DFT results

Crystal & Symmetry & System & Functional & E$_{CBM}$ − E$_{peak}$ for the first O K-edge XANES peak (BSE) [eV] & O K-edge linear dichroism [Mb] \\
\hline
monoclinic LaV$_{3}$O$_{9}$ & #11 & element: O, site: O5 & BSE on r2SCAN & 2.8 & 4.89 \\
triclinic Y$_{4}$Zr$_{3}$O$_{12}$ & #2 & element: O, site: O3 & BSE on r2SCAN & 1.0 & 1.97 \\
orthorhombic Sm$_{3}$GaO$_{6}$ & #36 & element: O, site: O4 & BSE on r2SCAN & 0.5 & 1.16 \\